r2SCAN gives a SrMg2Sb2(10-12) slab (space group No. 164) a surface formation energy of 0.62 J/m².

r2SCAN predicts that RbKTeO3 (space group No. 147) has a magnetic moment of 0.00 μB/atom.